According to r²SCAN, Rh$_3$AuGa$_2$ (P4/mmm) has a density of states at the Fermi level with spin-orbit coupling of 0.48 per eV per atom.

At the r²SCAN level, CuNiSe$_2$ (P-1) shows a volume-normalised absorption cross-section of a small spherical particle in water over 400–700 nm of 26 μm²/μm³ and a volume-normalised absorption cross-section of a small spherical particle in water over 700–1350 nm of 7.3 μm²/μm³.

According to r2SCAN+rVV10, KTl2RuBr6 (R-3) has an E above hull of 53 meV per atom, a cohesive energy per atom of 3.02 eV per atom, a mass per unit volume of 5.36 g/cm3 and a heat of formation with spin-orbit effects included of -0.865 eV per atom.

At the r2SCAN+U level, CsCr$_3$F$_9$ (P6/mmm) shows a V$_{zz}$ at the Cs nucleus of 5.39 ×10²¹ V/m², an asymmetry parameter η of the Cs EFG tensor of 0.00, a size of the Cs NMR quadrupolar coupling C$_Q$ of 0.447 MHz, a max. NQR freq. (Cs) of 0.096 MHz, a V$_{zz}$ at the Cr nucleus of -4.84 ×10²¹ V/m² and an asymmetry parameter η of the Cr EFG tensor of 0.19.

At the r2SCAN+rVV10 level, BiMoS (C2/m) shows an unscreened Drude plasma energy of 3.43 eV, a lowest of the three principal unscreened plasma energies of 2.27 eV, a lowest plasmon frequency of 19.48 eV, a fraction of incident sunlight absorbed by an opaque specimen of 53 %, a fraction of daylight transmitted by a 10-nm-thick film of 23 % and a bandwidth of hyperbolic dispersion of 0.17 eV.

At the r2SCAN+U shifted to the HSE06 gap level, Ba$_4$Mn$_2$PtO$_{10}$ (Cmce) shows an index of refraction along a at a wavelength of 589 nm of 2.24, an index of refraction along b at a wavelength of 589 nm of 2.32 and a refractive index at 589 nm for light polarized along c of 2.32.

According to r²SCAN, Y$_2$Ti$_2$Ge$_2$C (I4/mmm) has a volume-normalised absorption cross-section of a small spherical particle in water over 400–700 nm of 14 μm²/μm³ and a volume-normalised absorption cross-section of a small spherical particle in water over 700–1350 nm of 4.5 μm²/μm³.

According to HSE06, AgNiRhF$_6$ (P4$_2$nm) has a theoretical minimum direct energy gap of 2.94 eV.